Compound & Space group & Case & Functional & Remark & Theoretical min. direct gap [eV] \\
\hline
zinc-blende HfC & - & +2.4% uniaxial deformation along [111] & PBE0@PBE & doubtful: the step to a band edge, which was taken from another method's bands, may not hold here & 1.498 \\
LiAuO & Cmme & - & revPBE & - & 1.630 \\